We ran HSE06 on the InKSbH(112̄0) surface [R3m] (9.1 Å thick) and found that its surface energy γ is 0.38 J m⁻².

When the Ga₅N₂P₃(100) surface [Imm2] (3.6 Å thick) is calculated with r2SCAN, the E_vac − E_CBM is 3.46 eV.

We ran rVV10 on a neutral Ta-on-Mo antisite (site 3 of 3) in TaMo3S7Te [P3m1] (36-atom cell, from the pure elements) and found that its formation energy is -0.67 eV.

When S substituting for O (site 1 of 7) in alpha-Na2Cr2O7 [P-1] (1 in 28) is calculated with PBEsol+DMFT, the largest lasting magnetic moment of any d shell in the paramagnetic regime is 0.000 μ_B and the largest instantaneous d-shell moment m_inst is 1.722 μ_B.

We ran evGW0@PBEsol on Au2GeO3 [Cc] and found that its onset energy of strong light absorption (abs. coeff. 10/μm) is 3.748 eV, its R(589 nm) is 16.64 %, its refractive index at 589 nm is 2.377, its k at 589 nm is 0.040, its refractive index at 193 nm is 1.945 and its k at 193 nm is 1.201.

We ran r2SCAN on a film with its surfaces parallel to the (100) planes of Y₅P₄S (roughly 9 Å in thickness, a {310} face of the cubic parent, outermost yttrium substituted with lanthanum) and found that its work function is 2.70 eV.

When bromine on the sulfur site (Br_{S}) in CuBS₂ [I4̄2d] (substituted fraction x = 1/16) is calculated with SOGGA (remark: doubtful), the total spin magnetic moment of the cell is 0.288 μ_B and the maximum local spin moment is 0.045 μ_B.

We ran rev-vdW-DF2 on a sheet of HfZr2S3Se3 [Cm] (1 layer) (remark: doubtful) and found that its E_vac − E_CBM is 5.27 eV.

When a neutral titanium antisite on the copper site (Ti_{Cu}) in SnCuRhTi [F4̄3m] (supercell size: 32 atoms) is calculated with vdW-DF2 (remark: doubtful: the moment doesn't fit the electron count, so bands are partly filled on this k-mesh), the total spin magnetic moment of the cell is 1.912 μ_B and the maximum local spin moment is 0.918 μ_B.

When the Au₈Pt(001) surface [I4/mmm] (8.1 Å thick) is calculated with PBEsol, the work function is 5.24 eV.

We ran TPSS on the ZnCsBr₃(001) surface [C2/m] (11.6 Å thick) and found that its ionization potential (IP) is 6.46 eV.

When the Al₄GaN₅(100) surface [I4̄] (10.4 Å thick) is calculated with TASK, the ionization potential (IP) is 5.73 eV.

We ran HSE06 on gold on the zinc site (Au_{Zn}) in Zn₂Pd₂SrBa [P3̄m1] (substituted fraction x = 1/8) (remark: doubtful) and found that its electronic DOS in a window of about ±0.4 eV centered on the Fermi energy is 0.322 states/eV per atom.

We ran r2SCAN on the Ca₂NCl(112̄0) surface [P6₃/mmc] (5.4 Å thick) and found that its surface energy γ is 1.08 J m⁻².

We ran PBEsol on the CeSI(001) surface [Pbca] (3.7 Å thick) and found that its computed E_gap is 0.00 eV.

We ran PET-OMat-S (machine-learned potential) on a neutral Ni vacancy (next to 5 Cu and 3 Ni) in Sc2Ni5Cu5 [Pmmm] (24-atom cell, from the pure elements) and found that its formation energy is 1.29 eV.

We ran HISS on an atomically thin sheet of ZrHf₂S₄Se₂ and found that its E_vac − E_CBM is 4.94 eV.

When In substituting for Ag (13-fold site) in Pd2Ag7 [P-62m] (1 in 21) is calculated with r2SCAN, the a is 7.876 Å, the lattice parameter c is 2.857 Å, the mean dopant-site bond length (CN = 13) is 2.950 Å and the atomic volume change ΔΩ/Ω_0 is 0.813 %.

We ran HSE06 on the Hg₂Cd₂MgS₅(100) surface [I4̄m2] (6.2 Å thick) and found that its mean NN distance is 2.469 Å, its film thickness t from the outermost nuclear positions is 4.502 Å and its shortest nearest-neighbor distance is 2.375 Å.

We ran MS1 on a neutral magnesium antisite on the palladium site (Mg_{Pd}) in Pd₂PtY₃Mg₃ [P31m] (supercell size: 54 atoms) and found that its electronic DOS in a window of about ±0.4 eV centered on the Fermi energy is 0.711 states/eV per atom.

When the In₃Pd₂Mg₂(100) surface [C2/m] (4.6 Å thick) is calculated with MS1, the work function is 3.89 eV.

We ran TM on Pb₃GeO₈ [P2] and found that its excess enthalpy over a mechanical mixture of Pbcn PbO₂ and Pbcn GeO₂ is 38.36 meV atom⁻¹.

We ran LDA (VWN) on Al₂CoFe₄ [R3̄m] and found that its electronic DOS in a window of about ±0.2 eV centered on the Fermi energy is 0.874 states/eV per atom, its spin polarisation near the Fermi level is 32.76 % and its maximum local spin moment is 2.026 μ_B.

When a neutral native oxygen interstitial (Oᵢ) in gillardite (H₆Cu₃NiO₆Cl₂) (supercell size: 36 atoms) is calculated with LDA, the total spin magnetic moment of the cell is 2.023 μ_B and the maximum local spin moment is 1.353 μ_B.